DFT results

Task: estimate the N12 result for a neutral Fr vacancy (VFr) in FrCuCl3 (C2/c) (periodic cell with 30 atoms).
Answer: calculated widest DOS gap near the Fermi level E_F 3.815 eV and calculated E_LUMO − E_HOMO 0.000 eV

Q: What does r2SCAN give for a Sr-on-K substitution (SrK) (9-fold site) in K2HZnSbS4 (P-1) (substitution level 1/8)?
A: The a is 7.092 angstrom, the lattice parameter b is 7.245 angstrom, the c is 8.660 angstrom, the average nearest-neighbor distance at the 9-coordinate dopant site is 3.267 angstrom and the volume change per atom is -2.500 %.

Q: What does r2SCAN-L give for Ba2Au5As3 (P-4m2)?
A: The N(E) within ~0.4 eV of E_F is 0.309 states/eV per atom.

Task: estimate the HSE06 result for a Sr2CaP4(010) slab (Fdd2) (slab thickness = 8.6 Å).
Answer: electron affinity 1.8 eV

Task: estimate the r2SCAN result for the (100) surface of TiCoNi2Si2 (P21/m) (11.4 Å film).
Answer: surface energy per unit area 2.0 J/m^2

Task: estimate the mTASK result for an YWC2(110) slab (Pnma) (slab thickness = 5.8 Å).
Answer: N(E) within ~0.2 eV of E_F 0.253 states/eV per atom

Q: What does HSE06 give for a Ga-on-Zn substitution (GaZn) in La13Zn2 (P-1) (substitution level 1/4)?
A: The N(E) within ~0.4 eV of E_F is 1.097 states/eV per atom.

Task: estimate the r2SCAN result for KFeCl3 (C2/m) (remark: doubtful: the run may have ended in a false, metastable or unconverged electronic or spin state).
Answer: max. atomic spin moment m_s 3.400 μ_B
As measured, KFeCl3 (Pnma) has an ordered moment of 4.1 μB (for Fe, 4.2 K, neutron diffraction).

Task: estimate the TASK result for the (010) surface of lithium azide (LiN3) (C2/m) (9.9 Å film).
Answer: electron affinity 0.9 eV

Q: What does LDA give for the (110) surface of ScZrZn2 (Fm-3m) (7.0 Å film)?
A: The N(E) within ~0.2 eV of E_F is 1.022 states/eV per atom.

Q: What does PET-OMat-S (machine-learned potential) give for the (11-20) surface of FePt2Ni2 (R3m) (9.3 Å film)?
A: The surface energy per unit area is 2.2 J/m^2.

Task: estimate the optPBE-vdW result for a neutral Te vacancy (VTe) (site 2 of 2) in titanium(IV) telluride (P6_3mc) (periodic cell with 24 atoms).
Answer: N(E) within ~0.4 eV of E_F 0.730 states/eV per atom

Task: estimate the GFN1-xTB (tight binding) result for a neutral Zr vacancy (VZr) (site 1 of 3) in Zr2S3 (C2/m) (periodic cell with 30 atoms).
Answer: N(E) within ~0.4 eV of E_F 2.105 states/eV per atom

Task: estimate the HSE06 result for a Sr2Ag2ZrS5(010) slab (C2/m) (slab thickness = 7.7 Å).
Answer: E_vac − E_VBM 6.1 eV

Q: What does HSE06 give for Cl substituting for S (site 2 of 3) in MgCu2SiS4 (Pmn21) (1 in 16)?
A: The calculated widest DOS gap near the Fermi level E_F is 1.563 eV, the calculated E_LUMO − E_HOMO is 1.563 eV, the net magnetic moment of the simulation cell (spin only) is 1 μ_B and the max. atomic spin moment m_s is 0.280 μ_B.
In the lab, undoped MgCu2SiS4 (orthorhombic, Pmn21) shows a band gap of 3.2 eV.

Task: estimate the SCAN result for La substituting for Ba in BaSi2 (P4332) (1 in 8) (remark: doubtful: it includes the strain energy of another functional's geometry).
Answer: ΔE_sub 0.0 eV